DFT results

Crystal; Symmetry; System; Functional; Strain energy [meV per atom]; Average in-plane stress (tensile positive) [GPa]
Sr4Au4As3P; Imm2; -1.5% biaxial strain in the (001) plane, other dimensions held; MACE-MPA-0 (machine-learned potential); 3.002; -1.244
ordered BeS0.2Te0.8; R3m, No. 160; biaxially strained by +2% in the (10-10) plane; GFN1-xTB (tight binding); 9.618; 3.715
Pb2SnSTe2; P3m1, No. 156; biaxially strained by -1.6% in the (0001) plane; GGA-PBEsol; 3.424; -1.164
VIr2Rh; P4/mmm, No. 123; biaxially strained by +1% in the (110) plane; PET-OMAD-S (machine-learned potential); 5.461; 6.427